Calculations on BaPtZn (space group P-6m2) with DFT (PBEsol) yield a lowest optical phonon frequency at Γ (imaginary shown as negative) of 70.27 cm^-1.
Calculations on a neutral La vacancy in La2Ag3GaAl4 (space group P-4m2) (30-atom cell, from the pure elements) with hybrid DFT (HSE06) (remark: doubtful: it includes the strain energy of another functional's geometry) yield a formation enthalpy of 4.46 eV.